r²SCAN+rVV10 predicts that an isolated slab with 8 metal-atom layers built from bulk ferroelectric Pca21 ZrO2 in the (011) orientation (c as the polar axis, biaxial strain of -1.5%, no adsorbates) (remark: not checked against measurements; it may have no barrier to the lower form; only metastable) has a polar displacement at the film center normalized to the bulk value (along the bulk polar direction) of 56 %, a magnitude of the cation off-centring relative to the anions, parallel to the surface, at the centre of the film of 0.179 Å and a polar displacement of cations relative to anions at the film center, toward the positive surface of 0.068 Å.